{"compound": "tetragonal WCrN2", "space_group": "I4mm", "system": "(110) face, 7.8 Å film", "method": "PBE", "remark": "doubtful", "D(E) averaged from about 0.2 eV below to about 0.2 eV above E_F [states/eV per atom]": 0.614}
{"compound": "LiF", "space_group": "Fm-3m", "system": "(001) surface, 13.7 Å film", "method": "MS2", "electron affinity (EA) [eV]": 0.58, "lab value": "LiF (Fm-3m): electron affinity 1 eV (nanostructure, 15 nm nanocrystalline film on Si(001), not epitaxial, (e)"}
{"compound": "monoclinic HfZr2Se6", "space_group": "C2/m", "system": "2D slab, 1 layer", "method": "GLLB-SC", "calculated E_g (direct) [eV]": 1.284}
{"compound": "orthorhombic CoAgSn2", "space_group": "Pmn21", "system": "(010) face, 13.8 Å film", "method": "PBE", "mean nearest-neighbour (NN) spacing [Å]": 2.658, "film thickness (nucleus to nucleus) [Å]": 13.44, "shortest nearest-neighbor distance [Å]": 2.578}
{"compound": "orthorhombic Ga3AlAs4", "space_group": "Amm2", "system": "neutral As on the Al site, 32-atom cell, from the pure elements", "method": "PBE", "defect formation energy [eV]": 2.22}
{"compound": "monoclinic Sn2GeN4", "space_group": "P21/m", "method": "PBEsol", "K_0 [GPa]": 136}
{"compound": "trigonal HgZnS2", "space_group": "P3m1", "system": "(11-20) face, 7.9 Å film", "method": "PBEsol", "electron affinity (EA) [eV]": 4.37}
{"compound": "Hf2TiCN2", "space_group": "P3m1", "method": "r2SCAN", "formation energy [eV per atom]": -1.73}
{"compound": "In4SbP3", "space_group": "P-43m", "method": "PBE+D3", "formation energy [eV per atom]": -0.17}
{"compound": "HfNbC2", "space_group": "P4/mmm", "system": "(110) surface, 6.9 Å film", "method": "SevenNet-0 (machine-learned potential)", "E_surf [J/m^2]": 1.75}
{"compound": "TiWO5", "space_group": "Pmn21", "system": "(100) surface, 9.4 Å film", "method": "r2SCAN", "calculated E_g (direct) [eV]": 1.885}
{"compound": "2H-SiC", "space_group": "P63mc", "system": "(10-10) face, 5.3 Å film, hydrogen-capped", "method": "PBE", "electron affinity (EA) [eV]": 1.66}
{"compound": "Sn3Te2", "space_group": "P21/m", "system": "(010) surface, 4.0 Å film", "method": "MACE-MPA-0 (machine-learned potential)", "E_surf [J/m^2]": 0.14}
{"compound": "monoclinic TaNbAsP", "space_group": "Cm", "method": "PBE", "K_0 [GPa]": 182}
{"compound": "rhombohedral ScZnAlO4", "space_group": "R3m", "method": "LDA", "K_0 [GPa]": 201}
{"compound": "rhombohedral Cs2FI", "space_group": "R-3m", "method": "PBEsol", "formation energy [eV per atom]": -2.35}
{"compound": "hexagonal MoVTe4", "space_group": "P-6m2", "system": "neutral vanadium on the Te site (next to 3 Mo), 24-atom cell, from the pure elements", "method": "MACE-MPA-0 (machine-learned potential)", "remark": "doubtful: it includes the strain energy of another functional's geometry", "defect formation energy [eV]": 2.54}
{"compound": "YPO4", "system": "slab cut parallel to the (100) plane, about 10 Å thick", "method": "PBEsol", "electron affinity (EA) [eV]": 2.33}
{"compound": "MnBr2", "space_group": "C2/m", "method": "LDA", "maximum site-projected spin moment [Bohr magnetons]": 4.541, "lab value": "MnBr2 (CdI2 type, P-3m1): ordered moment 5 μB (for Mn)"}
{"compound": "trigonal Hf2ZrSe6", "space_group": "P-31m", "method": "PBE+D3(BJ)", "unit-cell parameter a [Å]": 6.447, "c [Å]": 6.064, "crystal density [g/cm^3]": 7.015, "mean nearest-neighbour (NN) spacing [Å]": 2.671, "avg. interlayer spacing [Å]": 6.064}
{"compound": "LiH", "space_group": "Fm-3m", "system": "neutral Li vacancy, 54-atom cell", "method": "PBEsol", "remark": "doubtful", "net spin magnetic moment per cell [Bohr magnetons]": 0.083, "maximum site-projected spin moment [Bohr magnetons]": 0.010}
{"compound": "rhombohedral TiNiSi4", "space_group": "R-3m", "system": "(11-20) face, 7.3 Å film", "method": "vdW-DF-cx", "D(E) averaged from about 0.2 eV below to about 0.2 eV above E_F [states/eV per atom]": 0.473}
{"compound": "rhombohedral MgZnO2", "space_group": "R3m", "system": "Cu-for-Zn substitution (site 2 of 2), 1 in 8", "method": "LDA", "unit-cell parameter a [Å]": 3.191, "c [Å]": 31.16, "average bond length at the dopant site (4 nearest neighbors) [Å]": 1.958, "volumetric strain based on volume per atom [%]": -0.212}
{"compound": "cubic Ni3Al", "space_group": "Fm-3m", "method": "PBE", "atomic volume [Å3/atom]": 11.4}